First-principles data

When the surface step Si$_3$H$_8$* → SiH$_3$SiH$_2$* + SiH$_3$* on Si-terminated tetragonal MoSi$_2$(112) with a preadsorbed N(CH$_3$)$_2$ coverage of 4.0 nm⁻² (cell cross-section 1.24 nm^2) is calculated with RPBE//rev-vdW-DF2 (remark: an adsorbed state may be short-lived; only an estimate, as no saddle converged), the reverse E$_a$ relative to isolated adsorbed products is 1.70 eV.

When the reaction Ru(PhEt)* → Ru(cyclo[C(CH2CH2)CHCHCHCHCH])* + H* on Ru(10-15) precovered with 13.3 O per nm² (1.35 nm² cell, PhEt: ethylbenzene) is calculated with optB88-vdW//rev-vdW-DF2 (remark: the same calculation in rev-vdW-DF2 missed its lab check on clean surfaces' barriers; the layer rearranges into a higher form than its reference, and a lower one may exist; the surface itself rearranges; the search may have missed a lower arrangement of the layer), the reverse E$_a$ relative to isolated adsorbed products is 0.99 eV.

We ran optB88-vdW//rev-vdW-DF2 on the reaction SiH3Cl* → SiH2Cl* + H* on Si-terminated IrSi(011) (axes b < a < c) precovered with 19.1 Ir per nm² (1.57 nm² cell) (remark: the same calculation in rev-vdW-DF2 missed its lab check on clean surfaces' barriers; an adsorbed state may be short-lived; the saddle is mainly another motion than the bond's breaking) and found that its reverse E$_a$ relative to isolated adsorbed products is 2.08 eV.